DFT results

r2SCAN+U gives Ca$_2$InMoO$_6$ (P2$_1$/c) a magnetic moment per atom of 0.00 μ_B/atom.
r2SCAN gives Cr2Mn (I4/mmm) a magnetic moment per atom of 0.00 μ_B/atom.
r2SCAN+rVV10 gives GdInBr$_6$ (C2) a magnetic moment per atom of 0.88 μ_B/atom.
r2SCAN+rVV10 gives Cs$_2$PbNpS$_4$ (P2/m) a magnetic moment per atom of 0.00 μ_B/atom.